Task: estimate the DFT (r2SCAN) result for Sc3ReO(001) in C2/m, No. 12.
Answer: surface formation energy 1.31 J/m²